Calculated properties

When yttrium nickel boride (YNi₄B) [P6/mmm, #191] is calculated with DFT-PBE, the volume is 12.5 Å³ per atom.